Calculated properties

Ga2Te5 [I4/m], uniaxial [100] strain of +2.25%
functional: r²SCAN
atomic volume: 33.5 Å³ per atom

Ti3NbNi2 [P4/mmm]
functional: PBEsol+SOC
DOS near E_F (about ±0.2 eV): 1.291 states/eV per atom